Simulation summary

rubidium thallium chromium oxide RbTlCr₂O₈ (space group No. 147) by HSE06 => calculated E_g 3.46 eV
copper magnesium cobalt oxide Cu₃MgCo₄O₁₂ (space group No. 204) by r2SCAN+U => shortest Cu–O bond length 1.84 angstrom, shortest Co–O bond length 1.88 angstrom, shortest Mg–O bond length 2.47 angstrom
Ca₂MgGeN (space group No. 123) by r2SCAN => unscreened intraband plasma energy 3.31 eV, minimum unscreened plasma energy over polarizations 2.19 eV, energy of the lowest-lying plasmon 2.06 eV, width of the transparency window above the plasmon 0.00 eV, solar absorptance α_s (opaque) 60 %, light transmittance τ_v of a 10 nm layer 57 %
CrP₂O₇ (space group No. 14) by r2SCAN+U => valence-band effective DOS at 300 K 4e+20 per cm³, separation of the two highest valence bands in the VBM spin channel 0.00 eV, ΔE to VB top of opposite spin 0.44 eV